[DFT-PBE] Sc₂GaN₃(100) (space group Cmc2₁, orthorhombic), 16.1 Å film: E_vac − E_VBM = 2.94 eV
[DFT-r2SCAN] In4AlPAs4 (space group R3m), (11-20) surface, 6.4 Å film: E_vac − E_VBM = 5.31 eV
[DFT (LDA)] In₃Ga₂PAs₄(100) (space group Imm2, orthorhombic), 6.3 Å film: E_vac − E_VBM = 5.03 eV
[DFT-PBE] ScInN2 (space group R-3m), (10-10) surface, 3.8 Å film: E_vac − E_VBM = 4.38 eV